Calculations on the reaction O-H* + MoO2Cl2 → O-MoO2Cl* + HCl at a full inhibitor layer of trimethoxy(propyl)silane (bound by Si(nPr)(OMe)3 + H* → SiC5H13O2* + CH4O; 2.8 per nm²), less one molecule per cell, on amorphous SiO2 with 4.1 OH per 100 Å² of surface (supercell area 1.45 nm², p_gas = 10 Pa) with transition-state theory on rev-vdW-DF2//r2SCAN+rVV10 (remark: not checked against measurements; one patch of a glass that a learned potential made; the slab has a lower form; with estimated vibrations) yield a Arrhenius activation energy of the reaction from the adsorbed state (400 °C) of 0.88 eV, a log10 of the rate constant of the reaction from the adsorbed state in s⁻¹ (400 °C) of 6.6, a log10 of the reverse rate constant in s⁻¹ (400 °C) of 7.7, a Arrhenius activation energy of desorption of the gaseous product (400 °C) of 0.35 eV, a log10 of the rate constant of desorption of the gaseous product in s⁻¹ (400 °C) of 12.7 and a log10 of the reaction probability per collision (400 °C) of -6.1.